First-principles data

HSE06 predicts that a Cd_Ga center in Fr₂AgGaF₆ (Fm3̄m) (1 out of 4) (remark: doubtful: it includes the strain energy of another functional's geometry) has a substitution energy of 4.1 eV.

r²SCAN predicts that a Ru_Cd center in CdAs₂ (I4₁22) (1 out of 8) has a substitution energy of 2.2 eV.

r2SCAN+SOC gives an Ag_Pd center (5-fold site) in La₂Pd₃InSi₄ (P4̄m2) (1 out of 12) (remark: doubtful: it includes the strain energy of another functional's geometry) a substitution energy of 1.8 eV.

HSE06 predicts that a Ge_Ga center (next to 1 Ga, 1 S and 2 Te) in a sheet of Ga₂TeS (1 out of 16) (remark: doubtful: it includes the strain energy of another functional's geometry) has a substitution energy of 2.0 eV.

r2SCAN+rVV10 predicts that a Li_Zn center in Sc₂Rh₄ZnSn (R3̄m) (1 out of 4) has a substitution energy of 0.9 eV.

SCAN+rVV10 gives a P_S center (6-fold site) in Bi₃TeS₂ (P3̄m1) (1 out of 12) a substitution energy of 1.3 eV.

r²SCAN predicts that Al substituting for Sn in Nb4SnC2P (P-6m2) (1 in 4) has a substitution energy of -0.3 eV.

PBEsol predicts that a Zn_Pt center (site 2 of 2) in D024 TiPt₃ (P6₃/mmc) (1 out of 24) has a substitution energy of 0.5 eV.

PET-OMat-S (machine-learned potential) gives an Au_Zn center (site 2 of 3) in Ca₂Pt₃PdZn₄ (P4̄m2) (1 out of 16) a substitution energy of 0.6 eV.

r²SCAN gives a Zr_W center (next to 6 Si, 2 Ti and 4 W) in W₂Ti₃V₃Si₈ (Pmm2) (1 out of 4) a substitution energy of -0.4 eV.

N12 gives a Sn_Al center in Zr₃In₂Al (P4/mmm) (1 out of 4) (remark: doubtful: it includes the strain energy of another functional's geometry) a substitution energy of -0.3 eV.

r²SCAN gives a Ti_Co center in L21 MnCo₂Si (1 out of 16) a substitution energy of 1.0 eV.